Calculated properties

Within PBEsol on r²SCAN+rVV10 geometries, a vacuum-separated ZrO₂ (001) slab containing 6 cation layers and constructed from the monoclinic structure (space group P21/c) (2×1 cell, bare, doped with 2 Lu for Zr and 1 O vacancy per 54 Å² cell, dopants in the outermost cation layer) (remark: not checked against measurements) is found to have a solution energy (taking up bixbyite Lu2O3 and giving off monoclinic ZrO2) of 0.107 eV per Lu and a change on doping in the vacuum-level step (face near the dopants minus far face) of -0.83 eV.